DFT results

solid Gd(C12H22NO2)3 (C12H22NO2 has SMILES CCC(C=C([O-])C(C)(C)C)=NCCOC), molecular solid, space group: P-1, formula units per primitive cell: 2, packing: hypothetical, from the Nd analog by r²SCAN-D4//rev-vdW-DF2 (remark: the same calculation in rev-vdW-DF2 missed its lab check on differences between like compounds; melting and decomposition are ignored; this method overstates metal-organics' vapor pressures, on average over tenfold) -> log10 vapour pressure (Pa) at 25 °C -8.1, log10 vapour pressure (Pa) at 225 °C 2.9, log10 vapour pressure (Pa) at 275 °C 4.4, log10 vapour pressure (Pa) at 325 °C 5.6, sublimation temperature at 1 Torr vapor pressure 475 K
rearranged bare C54-TiSi2(001) carrying 5.1 adsorbed N per nm², 1.57 nm^2 surface supercell by r²SCAN+rVV10 (remark: a rebuilt layer, which a real surface needn't reach) -> electronic work function 4.52 eV, modification-induced work function change, ΔΦ 0.02 eV
Rh(EtCp)(cod) adsorbed on Rh(211) precovered with 7.9 O per nm², 1.78 nm² cell, cod: 1,5-cyclooctadiene by rev-vdW-DF2 -> net QTAIM charge on the adsorbate 0.52 e, work function change upon adsorption, ΔΦ -1.46 eV, highest harmonic wavenumber of the adsorbate 3139 cm-1
hydroxylated (101) face of α-cristobalite SiO2 with 4.9 OH nm⁻² present as single silanols, band of the Si-O stretch of OH bonded to Si (mixed with the bend of OH bonded to Si; motion of the slab's own bonds; the lower in wavenumber of 2 such; 3 modes per cell) at the reacting site before the step O-SiMe3* + [AlMe2(OiPr)]2 → O-Al2Me3(OiPr)2* + SiMe4 (earlier: SiMe3(NMe2) binds at O-H and loses NMe2 as HNMe2), supercell cross-section 1.6 nm² by PBEsol (remark: such values missed their lab check in r2SCAN+rVV10) -> intensity-weighted ⟨ν̃_harm⟩ 897 cm-1
freestanding Hf0.5Zr0.5O2 membrane with (100) faces and 6 cation layers, derived from the polar oIII polymorph (Pca2_1), polar direction c, Hf and Zr on alternate planes, 1×2 cell, adsorbate-free, 1 Be on the Hf sublattice with 1 O vacancy per 51 Å² cell, dopants in the innermost layers by r²SCAN+rVV10 (remark: not checked against measurements; the doped film is only metastable) -> dopant-induced mean bond-vector change of cation layer 1 (layers counted from the face with the higher vacuum level prior to doping) 0.03 Å, dopant-induced mean bond-vector change of cation layer 2 (layers counted from the face with the higher vacuum level prior to doping) 0.05 Å, dopant-induced mean bond-vector change of cation layer 3 (layers counted from the face with the higher vacuum level prior to doping) 0.17 Å, dopant-induced mean bond-vector change of cation layer 4 (layers counted from the face with the higher vacuum level prior to doping) 0.70 Å, dopant-induced mean bond-vector change of cation layer 5 (layers counted from the face with the higher vacuum level prior to doping) 0.45 Å, dopant-induced mean bond-vector change of cation layer 6 (layers counted from the face with the higher vacuum level prior to doping) 0.34 Å
bimolecular gas-phase abstraction step CH3 + SiH(CH3)3 → CH4 + SiH(CH2)(CH3)2 by transition-state theory with Eckart tunneling on PBE0-D3(BJ)//ωB97X-D3(BJ) -> log10 k_HPL at 100 °C (k in cm³/molecule/s) -16.8, log10 k_HPL at 200 °C (k in cm³/molecule/s) -16.0, log10 k_HPL at 300 °C (k in cm³/molecule/s) -15.4, log10 k_HPL at 400 °C (k in cm³/molecule/s) -15.0
bromellite (beryllia), complex formed by a H interstitial defect and a H interstitial defect, q = 0, C3v by HSE06 at r²SCAN's lattice -> H–H bond length at the defect 0.708 Å
perovskite SrZrO3 supercell of 8 formula units with 1 Zr replaced by Zn and another 2 by Nb, lowest in energy of the arrangements tried, relaxed to σij = 0, P-1 space group by HSE06 on r²SCAN+rVV10 geometries (remark: not checked against measurements) -> theoretical energy gap 3.86 eV
β-gallium(III) oxide, complex formed by a Mg-on-Ga substitution and a Fe-on-Ga substitution, charge -1, spin 5/2, on the Ga site with 6 O at a mean 2.00 Å and the Ga site with 6 O at a mean 2.00 Å, about C1 symmetry, nucleus: Ga with 4 O at 1.81 to 1.87 Å, 3.26 Å from the atom with the most spin by HSE06 (remark: the isotropic part lacks core polarization) -> A_iso(⁶⁹Ga) 9.75 MHz, b(⁶⁹Ga) (axial hf term, A∥ = a + 2b) 1.03 MHz
surface step AlH3(N(CH3)3)* → N(CH3)3* + AlH3* on Cl-precovered Ru(0001) (5.9 Cl per nm²), cell cross-section 1.02 nm^2 by harmonic transition-state theory on optB88-vdW//rev-vdW-DF2 (remark: the same calculation in rev-vdW-DF2 missed its lab check on clean surfaces' barriers; the barrier may be too high, as the path starts above the reactants' lowest state; may be too fast, as any rise to the separated fragments isn't counted) -> log10 of the forward rate coefficient in s⁻¹ at 200 °C -3.3, log10 of the forward rate coefficient in s⁻¹ at 300 °C -0.3, log10 of the forward rate coefficient in s⁻¹ at 400 °C 1.7, base-10 logarithm of the reaction probability per incident gas molecule at 300 °C, if not blocked by the layer 0.0
(001)-oriented monoclinic HfO2 after surface hydroxylation (7.6 × 10¹⁴ OH/cm² in bridging sites), surface O atom (bonded to 2 Hf, and to Hf of the adsorbate; 0.1 Å below the adsorbate-free surface's top heavy atom; O-Hf 2.13 to 2.15 Å, O-adsorbate Hf 2.00 Å) beside the adsorbed product of the step O-H* + O-Hf(NMe2)3* → (O)2Hf(NMe2)2* + HNMe2 (earlier: Hf(NMe2)4 binds at O-H and loses NMe2 as HNMe2), surface coverage 0.95 nm⁻² by r²SCAN on r²SCAN+rVV10 geometries (remark: the product may have lower forms) -> initial-state Bader charge of O (no core hole) -1.31 e, Bader charge on O in the core-hole state, including the charge of the hole -0.79 e
beta-silicon nitride, Bi-on-Si substitution, charge state -1, off-site Bi (interstitial–vacancy-like), free-carrier scattering neglected, defect concentration 1×10²⁰ cm⁻³, directionally averaged by HSE06 (partly with r²SCAN force constants) + T-matrix and Boltzmann transport (remark: the same calculation in r2SCAN missed its lab check on dopants that give free carriers; this method makes the pure crystal's conductivity far too high) -> LTC at 300 K with the defect modelled solely by its mass difference ΔM 64.9 W/m·K
the aqueous cleavage of the Ge-Si bond of Ge(SiH3)(OH)2-SiH3 (a cluster model of SiGe) by water, 4 further explicit waters, in pure water, associative path by PBE0-D3(BJ)/SMD//B3LYP-D4 (remark: this method missed its lab check) -> Gibbs free energy of association of the separated reactants into the reactant complex at 25 °C 12.2 kJ mol⁻¹, relative free energy ΔG of the adduct IM1 at 25 °C (separated reactants taken as zero) 82.5 kJ mol⁻¹, Gibbs free energy of TS2 (Ge–Si bond cleavage) relative to the separated reactants at 25 °C 144.8 kJ mol⁻¹, Gibbs free energy change at 25 °C from the separated reactants to the second intermediate, with the bond broken and a new group bonded to the central atom 140.8 kJ mol⁻¹, relative Gibbs energy of the third transition state (hydrogen transfer, 25 °C, separated reactants = 0) 142.0 kJ mol⁻¹, Gibbs energy ΔG of the post-reactive complex relative to the reactants at infinite separation (25 °C) 0.1 kJ mol⁻¹
amorphous In-Ga mixed oxide with a molar In-to-Ga ratio of 1:2, O atom (neighbours Ga at 1.80 Å (which has 4 O), Ga at 1.87 Å (5 O), In at 2.19 Å (6 O); 2.49 Å from the defect) at an O vacancy (charge +2; the missing O was bonded to 2 In and 2 Ga; nearest metals In at 2.1 Å, Ga at 2.4 Å, Ga at 2.5 Å, In at 2.5 Å and Ga at 3.6 Å), broadened by 1 eV, energy scale aligned to the experimental peak of ZnO by LAK with a full core hole on r²SCAN geometries (remark: not checked against measurements; a learned potential made the glass) -> σ_peak (O K-edge absorption, 1st of 3 peaks) 0.98 Mb, absolute height of the 2nd of 3 peaks in the oxygen K-edge absorption spectrum 0.99 Mb, O K-edge XANES peak cross-section (peak 3 of 3) 0.51 Mb
aqueous conversion of [Ce(C5H7NO4)(H2O)5]⁺ (square antiprismatic, doublet, ligand bound by 1 amine N and 2 carboxyl O) to [Ce(C5H7NO4)(H2O)6]⁺ (tricapped trigonal prismatic, doublet, ligand bound by 1 amine N and 2 carboxyl O), balanced by liquid water; ligand, in any protonation state: L-glutamate by r²SCAN-D4/SMD//B3LYP-D4 with no outer waters (remark: not checked against measurements; Ce's f orbital was held fixed, which can move it by several kJ/mol) -> standard-state Gibbs free energy change (25 °C) -0.3 kJ mol⁻¹
amorphous In-Ga-Zn oxide (In:Ga:Zn = 1:2:1), O atom (bonded to 2 In and 2 Zn; 3.08 Å from the defect) at an O vacancy (charge +2; the missing O was bonded to 1 In, 1 Ga and 1 Zn; nearest metals Ga at 1.9 Å, Zn at 2.1 Å, In at 3.0 Å, In at 3.1 Å and In at 3.4 Å) by HSE06 on r²SCAN geometries (remark: such values missed their lab check; a learned potential made the glass; the structure isn't a minimum in HSE06; includes a lasting rearrangement of the glass; the sign means little, as η is near 1) -> oxygen-17 quadrupolar coupling C_Q 1.64 MHz
amorphous In-Ga mixed oxide with a molar In-to-Ga ratio of 2:1, O atom (bonded to 2 In and 1 Ga at 1.92 to 2.15 Å), undefected host, quenched structure no. 5 by LAK on r²SCAN geometries (remark: such values missed their lab check; a learned potential made the glass) -> oxygen-17 quadrupolar coupling C_Q 3.51 MHz
SiC (4H polytype, (0001) surface, each top Si singly H-terminated), etch step (*C)2Si(OH)2 + H2O(g) → (*C)Si(OH)3 + *CH (H2O breaking the Si-C back bond; once the site has reacted with 1 H2O), supercell cross-section 0.98 nm² by HSE06-D3(BJ)//r²SCAN+rVV10 (remark: on the hexagonally stacked one of this polytype's two terraces) -> theoretical pre-reaction bandgap of the thin slab with surface states 3.38 eV, highest occupied orbital energy of the initial slab on the absolute vacuum scale -6.29 eV, energy of the lowest unoccupied state of the initial slab, referenced to vacuum -2.91 eV, theoretical electronic gap of the thin slab model at the TS geometry, counting surface states 2.74 eV, theoretical electronic gap of the thin slab model with surface-bound products, counting surface states 3.42 eV
zinc-blende ZnS (space group F-43m), B migration by the interstitial mechanism, path: the lowest for long-range travel, charge +3 by r2SCAN (remark: a rival form or path lies close; not checked against measurements) -> migration barrier at a hydrostatic volumetric strain of +1.5% 1.229 eV, diffusion barrier with +2% equibiaxial strain applied in the (001) plane (most favourable orientation) 1.223 eV, lowest migration barrier over all orientations with uniaxial stress along [110] giving -1% strain 1.134 eV, lowest migration barrier over all orientations with uniaxial stress along [110] giving +1% strain 1.162 eV
Si-Si cleavage reaction between F⁻(aq) and the SiH(SiH3)2-SiH3 cluster model of silicon, 1 M etchant, no further explicit water, associative path by ωB97M-V/C-PCM//B3LYP-D4 (remark: this method missed its lab check; the change with temperature is unreliable; rough, as its top isn't a saddle; with so few waters the barrier may be far off) -> per-bond log10 TST rate (rate in s⁻¹) for 1 M etchant at T = 80 °C 3.3
bare Nb(110), ordered monolayer of the thiol C18H38S (R-SH → RS* + ½ H2, R = octadecyl), 4.34 molecules per nm², 1 per cell by optB88-vdW on rev-vdW-DF2 geometries (remark: this kind of calculation missed its lab check; such changes were mostly too negative; noisy by about 0.05 eV) -> work function shift ΔΦ on coating -2.10 eV
aqueous cleavage of the Si-C bond of SiH-CH2 at a corner of the cage Si4(CH2)6, whose other corners bear H (a cluster model of SiC) by acid hydrolysis with H3O⁺, microsolvated by 3 additional H2O, c(etchant) = 1 mol/L, dissociative path by ωB97M-V/SMD//B3LYP-D4 (remark: this method missed its lab check; probably too high, as the hydronium must stay beside the bond) -> electronic energy of the entrance-channel complex relative to the separated-reactant asymptote -24.7 kJ mol⁻¹, electronic energy of the first transition state relative to the separated reactants (3 H transfers) 112.3 kJ/mol, electronic energy of the first intermediate relative to the separated reactants (with the bond whole) 105.3 kJ/mol, electronic energy of the second transition state (Si–C bond breaking) with respect to the isolated reactants 106.1 kJ mol⁻¹, electronic energy of the second intermediate relative to the separated reactants (with the bond broken and nothing in its place) 113.9 kJ/mol, ΔE_elec of the product complex vs. separated reactants -89.8 kJ mol⁻¹
zinc-blende GaSb (space group F-43m), Si on Sb's site next to Te on Sb's site, charge 0, Cs symmetry, local vibrational mode: the 2nd highest of 3 by PBEsol at r²SCAN's lattice -> harmonic mode frequency ω (64-site supercell, Brillouin zone sampled at one point) 356 cm-1
amorphous In-Ga oxide (In:Ga = 1:5), O atom (bonded to 1 In and 2 Ga; 3.12 Å from the defect) at an O vacancy with one H 4.1 Å away (charge +1; as H on metal; the missing O was bonded to 3 Ga; the metals nearest to the vacant site are Ga at 2.2 Å, Ga at 2.6 Å, Ga at 2.9 Å, Ga at 3.1 Å and Ga at 3.1 Å) by r2SCAN (remark: not checked against measurements; a learned potential made the glass; without the cell's charged background, about 0.2 eV higher per unit of positive charge; with the core hole its sign may differ) -> O 1s binding energy shift without final-state effects, relative to the O average in the defect-free film 0.18 eV, initial-state O 1s core-level binding energy shift relative to the same atom in the defect-free structure -0.07 eV
adsorbed Mn monomer on Cu(110) stretched biaxially by 3% by transition-state theory on r²SCAN+rVV10 (remark: not checked against measurements; the adatom is metastable, as it's lower once it enters or rearranges the surface) -> per-path rate constant for hopping in the direction with the second-lowest barrier at 25 °C 9.6e-07 s⁻¹, per-path rate constant for hopping in the direction with the second-lowest barrier at 100 °C 0.0050 s⁻¹, per-path rate constant for hopping in the direction with the second-lowest barrier at 250 °C 88 s⁻¹, per-path rate constant for hopping in the direction with the second-lowest barrier at 400 °C 20000 s⁻¹
adsorbate-free AlN(10-10), reaction C3H8(g) → CH(CH3)2* + H* (dissociative adsorption; CH(CH3)2 goes to the Al atom and H to the N atom) at two top atoms that face each other across a trough (bare Al and bare N), slab area 1.23 nm² per cell by r²SCAN+rVV10 (remark: this method missed its lab check on barriers) -> E_act (adsorbed reactants → TS) 0.57 eV, ΔE‡ relative to separated reactants -0.05 eV, activation barrier for the reverse reaction 1.05 eV, overall Ea (max. rise from any state to a later state) 0.57 eV
C (carbon) (space group Fd-3m, #227), complex formed by substitutional Sn and substitutional Al, charge 0, spin 1/2, about Cs symmetry, nucleus: C with 3 C at 1.47 to 1.53 Å and 1 Al at 1.81 Å, 2.21 Å from the atom with the most spin by r²SCAN on HSE06 geometries -> integrated spin magnetization in the atom's Voronoi volume 0.328 electrons
Ta_5 cluster on the clean RuAl(110) surface, not reacted with the substrate by RPBE (remark: the same calculation in r2SCAN+rVV10 missed its lab check) -> E_upright/heaped − E_flat 0.20 eV
amorphous Ga-Zn mixed oxide with a molar Ga-to-Zn ratio of 2:1, O atom (bonded to 2 Ga and 1 Zn; 2.93 Å from the defect) at interstitial H (charge +1; as a hydroxyl; nearest metals Ga at 2.4 Å, Zn at 2.5 Å, Ga at 2.5 Å, Ga at 2.6 Å and Zn at 3.3 Å) by r2SCAN (remark: not checked against measurements; a learned potential made the glass; without the cell's charged background, about 0.2 eV higher per unit of positive charge; with the core hole its sign may differ) -> O 1s binding energy shift without final-state effects, relative to the O average in the defect-free film 0.44 eV, initial-state O 1s core-level binding energy shift relative to the same atom in the defect-free structure 0.34 eV
Mo(NH3)I2* decomposition to Mo(NH3)I* + I* over Mo/N-terminated β-Mo2N(001) by optB88-vdW//rev-vdW-DF2 (remark: this method puts whole depositions too far uphill) -> energy of reaction with all species adsorbed separately -0.21 eV
the reaction TaCp2N* → TaCp2* + N* on N-terminated ε-TaN(10-11) by RPBE//rev-vdW-DF2 (remark: this method puts whole depositions too far uphill; an adsorbate's ring lies on the surface, and has nearly left its metal) -> energy of reaction with all species adsorbed separately 0.19 eV
Pt (platinum) (space group Fm-3m, #225), He bound to a monovacancy, He coordinated by 12 Pt, vacancy formation energy included, referenced to He gas by r2SCAN (remark: not checked against measurements; run without spin, though r2SCAN would give the crystal moments) -> solution energy E_sol excluding zero-point energy 1.81 eV, solution energy E_sol including zero-point energy 1.90 eV